First-principles data

| Compound | Symmetry | Case | Theory | Remark | E$_{saddle}$,max − E$_{sub}$ [eV] |
|---|---|---|---|---|---|
| Zr | P63/mmc | Fe migration by the interstitial mechanism | PBEsol on r2SCAN geometries | the same calculation in r2SCAN missed its lab check | 0.11 |
| Hf | No. 194 | interstitial Pd (Pd$_{i}$) diffusion | RPBE on r2SCAN geometries | the same calculation in r2SCAN missed its lab check | 2.31 |
| Ti | No. 194 | interstitial Ni (Ni$_{i}$) diffusion | r²SCAN | this method missed its lab check | 1.22 |
| Nb | Im-3m | Zn migration by the interstitial mechanism | r²SCAN | this method missed its lab check | 2.96 |